orthorhombic SrCaZnAs<sub>2</sub> in #36
functional: DFT-HSE06
calculated band gap: 1.40 eV